{"formula": "Li2ThI6", "sg": "P-31m", "case": "(10-10) surface, slab: large", "xc": "the study of adsorption in HSE06+D4 (starting from r2SCAN+rVV10's structures)", "ΔE_ads(CO) at the HSE06-D4 level [eV]": -0.43}
{"formula": "Bi1 Br4 Cu1 (102)", "sg": "P4_122", "case": "slab: large", "xc": "the study of adsorption in HSE06+D4 (starting from r2SCAN's structures)", "ΔE_ads(CO) at the HSE06-D4 level [eV]": -0.85}
{"formula": "CuMg2InW4O16", "sg": "P2/c", "case": "(010) surface", "xc": "the study of adsorption in HSE06+D4 (starting from r2SCAN's structures)", "ΔE_ads(CO) at the HSE06-D4 level [eV]": -0.89}
{"formula": "Cd3TeS2", "sg": "Fdd2", "case": "(010) surface", "xc": "the study of adsorption in HSE06+D4 (starting from r2SCAN+rVV10's structures)", "ΔE_ads(CO) at the HSE06-D4 level [eV]": -0.31}
{"formula": "Ba4Pd2ZrO8", "sg": "Immm", "case": "(001) surface, slab: large", "xc": "the study of adsorption in HSE06+D4 (starting from r2SCAN's structures)", "ΔE_ads(CO) at the HSE06-D4 level [eV]": -0.87}
{"formula": "Ge2 Mo3 N2 (0001)", "sg": "P-6m2", "xc": "the study of adsorption in HSE06+D4 (starting from r2SCAN's structures)", "ΔE_ads(CO) at the HSE06-D4 level [eV]": -0.31}
{"formula": "F2 Pd1 (100)", "sg": "P2_1/c", "case": "slab: large", "xc": "the study of adsorption in HSE06+D4 (starting from r2SCAN's structures)", "ΔE_ads(CO) at the HSE06-D4 level [eV]": -0.25}
{"formula": "Ag2 Al1 Hf2 Sc1 Se8 (110)", "sg": "P222_1", "case": "slab: large", "xc": "the study of adsorption in HSE06+D4 (starting from r2SCAN's structures)", "ΔE_ads(CO) at the HSE06-D4 level [eV]": -0.77}
{"formula": "ZnAlCrSe4", "sg": "Imma", "case": "(110) surface, slab: large", "xc": "the study of adsorption in HSE06+D4 (starting from r2SCAN's structures)", "ΔE_ads(CO) at the HSE06-D4 level [eV]": -0.91}
{"formula": "SmTiO2N", "sg": "Pmn21", "case": "(010) surface", "xc": "the study of adsorption in HSE06+D4 (starting from r2SCAN's structures)", "ΔE_ads(CO) at the HSE06-D4 level [eV]": -0.47}
{"formula": "Cs1 Cu1 Hf1 S3 (010)", "sg": "Cmcm", "case": "slab: large", "xc": "the study of adsorption in HSE06+D4 (starting from r2SCAN+rVV10's structures)", "ΔE_ads(CO) at the HSE06-D4 level [eV]": -0.31}
{"formula": "Ag1 Cd3 O12 P3 Pd1 (110)", "sg": "C2/c", "case": "slab: large", "xc": "the study of adsorption in HSE06+D4 (starting from r2SCAN+rVV10's structures)", "ΔE_ads(CO) at the HSE06-D4 level [eV]": -1.02}
{"formula": "Hf1 Na2 Te3 (10-1)", "sg": "C2/m", "case": "slab: large", "xc": "the study of adsorption in HSE06+D4 (starting from r2SCAN+rVV10's structures)", "ΔE_ads(CO) at the HSE06-D4 level [eV]": -0.85}
{"formula": "Ruddlesden-Popper Sr2TiO4 (001)", "xc": "the study of adsorption in HSE06+D4 (starting from r2SCAN's structures)", "ΔE_ads(CO) at the HSE06-D4 level [eV]": -0.52}
{"formula": "Pt2Al3", "sg": "P-3m1", "case": "(01-11) surface", "xc": "the study of adsorption in HSE06+D4 (starting from r2SCAN's structures)", "ΔE_ads(CO) at the HSE06-D4 level [eV]": -1.04}
{"formula": "CuGaSiTe2Se2", "sg": "C2", "case": "(100) surface, slab: large", "xc": "the study of adsorption in HSE06+D4 (starting from r2SCAN+rVV10's structures)", "ΔE_ads(CO) at the HSE06-D4 level [eV]": -0.77}